Simulation summary

InZrN2 (Imma); MACE-MPA-0 (machine-learned potential); bulk elastic modulus 152 GPa